Calculated properties

According to a collision-limit estimate on r2SCAN-D4//PBE0-D3(BJ), the gas-phase reaction In(NMe2)(OiPr)2 → In(OiPr)2 + NMe2 (remark: not checked against measurements) has a log10 of an upper bound on the high-pressure rate constant in s⁻¹ (200 °C) of -1.1 and a log10 of an upper bound on the high-pressure rate constant in s⁻¹ (300 °C) of 2.5.
At the level of a collision-limit estimate on CCSD(T)//PBE0-D3(BJ), the gas-phase reaction AlMe2(O2CH) → AlMe2 + O2CH (remark: not checked against measurements; a large T1 diagnostic; the program warned about an electronic state) shows a log10 of an upper bound on the high-pressure rate constant in s⁻¹ (200 °C) of -45.7, a log10 of an upper bound on the high-pressure rate constant in s⁻¹ (300 °C) of -34.4 and a log10 of an upper bound on the high-pressure rate constant in s⁻¹ (400 °C) of -26.4.
According to a collision-limit estimate on CCSD(T)//PBE0-D3(BJ), the gas-phase reaction RhF3 → RhF2 + F (remark: not checked against measurements; the program warned about an electronic state) has a log10 of an upper bound on the high-pressure rate constant in s⁻¹ (200 °C) of -10.5, a log10 of an upper bound on the high-pressure rate constant in s⁻¹ (300 °C) of -5.9 and a log10 of an upper bound on the high-pressure rate constant in s⁻¹ (400 °C) of -2.7.
At the level of a collision-limit estimate on ωB97M(2)//PBE0-D3(BJ), the gas-phase reaction [InMe2(NEt2)]2 → 2 InMe2(NEt2) (remark: not checked against measurements) shows a log10 of an upper bound on the high-pressure rate constant in s⁻¹ (200 °C) of -2.1 and a log10 of an upper bound on the high-pressure rate constant in s⁻¹ (300 °C) of 1.8.
At the level of a collision-limit estimate on CCSD(T)//PBE0-D3(BJ), the gas-phase reaction Cu(dmp) → Cu + dmp (dmp: 3-dimethylaminopropyl) (remark: not checked against measurements; the program warned about an electronic state) shows a log10 of an upper bound on the high-pressure rate constant in s⁻¹ (200 °C) of -13.1, a log10 of an upper bound on the high-pressure rate constant in s⁻¹ (300 °C) of -7.8 and a log10 of an upper bound on the high-pressure rate constant in s⁻¹ (400 °C) of -4.1.
At the level of a collision-limit estimate on CCSD(T)//PBE0-D3(BJ), the gas-phase reaction VCl3(NHtBu) → VCl3 + NHtBu (remark: not checked against measurements; the program warned about an electronic state) shows a log10 of an upper bound on the high-pressure rate constant in s⁻¹ (200 °C) of -14.4, a log10 of an upper bound on the high-pressure rate constant in s⁻¹ (300 °C) of -8.4 and a log10 of an upper bound on the high-pressure rate constant in s⁻¹ (400 °C) of -4.2.
At the level of a collision-limit estimate on ωB97M(2)//PBE0-D3(BJ), the gas-phase reaction TaCl5(NH3) → TaCl5 + NH3 (remark: not checked against measurements) shows a log10 of an upper bound on the high-pressure rate constant in s⁻¹ (200 °C) of 4.3, a log10 of an upper bound on the high-pressure rate constant in s⁻¹ (300 °C) of 6.5 and a log10 of an upper bound on the high-pressure rate constant in s⁻¹ (400 °C) of 8.1.
According to a collision-limit estimate on PBE0-D3(BJ), the gas-phase reaction ZrCpCl3 → ZrCl3 + Cp (remark: not checked against measurements) has a log10 of an upper bound on the high-pressure rate constant in s⁻¹ (200 °C) of -25.4, a log10 of an upper bound on the high-pressure rate constant in s⁻¹ (300 °C) of -17.6 and a log10 of an upper bound on the high-pressure rate constant in s⁻¹ (400 °C) of -12.1.
At the level of a collision-limit estimate on CCSD(T)//PBE0-D3(BJ), the gas-phase reaction NbCl5(NH3) → NbCl5 + NH3 (remark: not checked against measurements) shows a log10 of an upper bound on the high-pressure rate constant in s⁻¹ (200 °C) of 5.1, a log10 of an upper bound on the high-pressure rate constant in s⁻¹ (300 °C) of 7.1 and a log10 of an upper bound on the high-pressure rate constant in s⁻¹ (400 °C) of 8.6.
According to a collision-limit estimate on r2SCAN-D4//PBE0-D3(BJ), the gas-phase reaction [AlMe2(OMe)]2 → 2 AlMe2(OMe) (remark: not checked against measurements) has a log10 of an upper bound on the high-pressure rate constant in s⁻¹ (200 °C) of -6.2, a log10 of an upper bound on the high-pressure rate constant in s⁻¹ (300 °C) of -1.5 and a log10 of an upper bound on the high-pressure rate constant in s⁻¹ (400 °C) of 1.7.
According to a collision-limit estimate on CCSD(T)//PBE0-D3(BJ), the gas-phase reaction [Sr(OEt)2]2 → 2 Sr(OEt)2 (remark: not checked against measurements) has a log10 of an upper bound on the high-pressure rate constant in s⁻¹ (200 °C) of -9.3, a log10 of an upper bound on the high-pressure rate constant in s⁻¹ (300 °C) of -4.2 and a log10 of an upper bound on the high-pressure rate constant in s⁻¹ (400 °C) of -0.6.
At the level of a collision-limit estimate on ωB97M(2)//PBE0-D3(BJ), the gas-phase reaction W(CO)5(CNMe) → W(CO)5 + CNMe (CNMe: methyl isocyanide) (remark: not checked against measurements) shows a log10 of an upper bound on the high-pressure rate constant in s⁻¹ (200 °C) of -6.1, a log10 of an upper bound on the high-pressure rate constant in s⁻¹ (300 °C) of -1.9 and a log10 of an upper bound on the high-pressure rate constant in s⁻¹ (400 °C) of 1.0.
According to a collision-limit estimate on ωB97M(2)//PBE0-D3(BJ), the gas-phase reaction [Zr(SiH3)4]2 → 2 Zr(SiH3)4 (remark: not checked against measurements; a species has a lower, rearranged form) has a log10 of an upper bound on the high-pressure rate constant in s⁻¹ (200 °C) of -27.2, a log10 of an upper bound on the high-pressure rate constant in s⁻¹ (300 °C) of -18.3 and a log10 of an upper bound on the high-pressure rate constant in s⁻¹ (400 °C) of -12.0.
At the level of a collision-limit estimate on r2SCAN-D4//PBE0-D3(BJ), the gas-phase reaction [Al(SiH3)3]2 → 2 Al(SiH3)3 (remark: not checked against measurements) shows a log10 of an upper bound on the high-pressure rate constant in s⁻¹ (200 °C) of 5.4, a log10 of an upper bound on the high-pressure rate constant in s⁻¹ (300 °C) of 7.8 and a log10 of an upper bound on the high-pressure rate constant in s⁻¹ (400 °C) of 9.5.
At the level of a collision-limit estimate on PBE0-D3(BJ), the gas-phase reaction [IrCl(cod)]2 → 2 IrCl(cod) (cod: 1,5-cyclooctadiene) (remark: not checked against measurements) shows a log10 of an upper bound on the high-pressure rate constant in s⁻¹ (200 °C) of -7.3, a log10 of an upper bound on the high-pressure rate constant in s⁻¹ (300 °C) of -2.3 and a log10 of an upper bound on the high-pressure rate constant in s⁻¹ (400 °C) of 1.1.
According to a collision-limit estimate on ωB97M(2)//PBE0-D3(BJ), the gas-phase reaction AlH3(thf) → AlH3 + THF (thf: tetrahydrofuran) (remark: not checked against measurements) has a log10 of an upper bound on the high-pressure rate constant in s⁻¹ (200 °C) of 5.3, a log10 of an upper bound on the high-pressure rate constant in s⁻¹ (300 °C) of 7.3 and a log10 of an upper bound on the high-pressure rate constant in s⁻¹ (400 °C) of 8.7.
At the level of a collision-limit estimate on PBE0-D3(BJ), the gas-phase reaction [Ca(Me-amd)2]2 → 2 Ca(Me-amd)2 (Me-amd: N,N'-dimethylacetamidinato) (remark: not checked against measurements) shows a log10 of an upper bound on the high-pressure rate constant in s⁻¹ (200 °C) of -0.7, a log10 of an upper bound on the high-pressure rate constant in s⁻¹ (300 °C) of 2.7 and a log10 of an upper bound on the high-pressure rate constant in s⁻¹ (400 °C) of 5.1.
At the level of a collision-limit estimate on PBE0-D3(BJ), the gas-phase reaction [Cu(iPr-amd)]2 → 2 Cu(iPr-amd) (iPr-amd: N,N'-diisopropylacetamidinato) (remark: not checked against measurements; the functionals disagree widely) shows a log10 of an upper bound on the high-pressure rate constant in s⁻¹ (200 °C) of -23.5, a log10 of an upper bound on the high-pressure rate constant in s⁻¹ (300 °C) of -15.7 and a log10 of an upper bound on the high-pressure rate constant in s⁻¹ (400 °C) of -10.2.
According to a collision-limit estimate on ωB97M(2)//PBE0-D3(BJ), the gas-phase reaction SiH3Ph → SiH3 + Ph (remark: not checked against measurements) has a log10 of an upper bound on the high-pressure rate constant in s⁻¹ (200 °C) of -27.4, a log10 of an upper bound on the high-pressure rate constant in s⁻¹ (300 °C) of -19.4 and a log10 of an upper bound on the high-pressure rate constant in s⁻¹ (400 °C) of -13.8.
According to a collision-limit estimate on CCSD(T)//PBE0-D3(BJ), the gas-phase reaction SiMe3(OAc) → SiMe3 + OAc (remark: not checked against measurements; the program warned about an electronic state) has a log10 of an upper bound on the high-pressure rate constant in s⁻¹ (200 °C) of -37.7, a log10 of an upper bound on the high-pressure rate constant in s⁻¹ (300 °C) of -27.7 and a log10 of an upper bound on the high-pressure rate constant in s⁻¹ (400 °C) of -20.7.
According to a collision-limit estimate on ωB97M(2)//PBE0-D3(BJ), the gas-phase reaction CuCp(NH3) → CuCp + NH3 (remark: not checked against measurements) has a log10 of an upper bound on the high-pressure rate constant in s⁻¹ (200 °C) of -1.1, a log10 of an upper bound on the high-pressure rate constant in s⁻¹ (300 °C) of 2.0 and a log10 of an upper bound on the high-pressure rate constant in s⁻¹ (400 °C) of 4.2.
According to a collision-limit estimate on ωB97M-V//PBE0-D3(BJ), the gas-phase reaction Pd(tfac)2 → Pd(tfac) + tfac (tfac: trifluoroacetylacetonato) (remark: not checked against measurements; unsure, as CCSD(T) disagrees) has a log10 of an upper bound on the high-pressure rate constant in s⁻¹ (400 °C) of -2.5.
According to a collision-limit estimate on ωB97M(2)//PBE0-D3(BJ), the gas-phase reaction LaCp2(tBu) → LaCp2 + tBu (remark: not checked against measurements) has a log10 of an upper bound on the high-pressure rate constant in s⁻¹ (200 °C) of -4.4, a log10 of an upper bound on the high-pressure rate constant in s⁻¹ (300 °C) of 0.0 and a log10 of an upper bound on the high-pressure rate constant in s⁻¹ (400 °C) of 3.1.
According to a collision-limit estimate on r2SCAN-D4//PBE0-D3(BJ), the gas-phase reaction Ta(SiH3)Cl4 → TaCl4 + SiH3 (remark: not checked against measurements) has a log10 of an upper bound on the high-pressure rate constant in s⁻¹ (200 °C) of -1.4 and a log10 of an upper bound on the high-pressure rate constant in s⁻¹ (300 °C) of 2.0.